Computed values

[DFT (r2SCAN)] Ag2HgSnTe2S2 (#5): ρ = 6.11 g/cm^3, energy above the convex hull of competing phases = 50 meV atom⁻¹, cohesive energy = 2.71 eV per atom
[DFT (r2SCAN)] Fe2Rh2Ga (R-3m): ρ = 9.71 g/cm^3, energy above the convex hull of competing phases = 103 meV atom⁻¹, cohesive energy = 4.95 eV per atom, DOS at the Fermi level = 0.48 per eV per atom
[DFT (r2SCAN)] RbTiNbO5 (#62): ρ = 4.35 g/cm^3, energy above the convex hull of competing phases = -18 meV atom⁻¹, cohesive energy = 6.24 eV per atom
[DFT (r2SCAN)] LaCu5In (#58): ρ = 8.41 g/cm^3, energy above the convex hull of competing phases = -16 meV atom⁻¹, cohesive energy = 3.92 eV per atom, DOS at the Fermi level = 0.48 per eV per atom
[DFT (r2SCAN)] PtPb4 (#68): ρ = 12.23 g/cm^3, energy above the convex hull of competing phases = -34 meV atom⁻¹, cohesive energy = 3.56 eV per atom, DOS at the Fermi level = 0.38 per eV per atom
[DFT (r2SCAN)] ScCo4Zn8 (#139): ρ = 7.55 g/cm^3, energy above the convex hull of competing phases = 8 meV atom⁻¹, cohesive energy = 2.82 eV per atom, DOS at the Fermi level = 0.41 per eV per atom
[r²SCAN+rVV10] Au(SeO3)Br (P-1): ρ = 6.12 g/cm^3, energy above the convex hull of competing phases = -9 meV atom⁻¹, cohesive energy = 3.25 eV per atom
[DFT (r2SCAN)] MgPd5S (#123): ρ = 9.16 g/cm^3, energy above the convex hull of competing phases = 30 meV atom⁻¹, cohesive energy = 4.04 eV per atom, DOS at the Fermi level = 0.35 per eV per atom